Simulation summary

formula  case  method  E_surf [J/m²]
corundum-type Ga2O3 (0001)  film 11.2 angstroms in thickness  MACE-MPA-0 (machine-learned potential)  0.99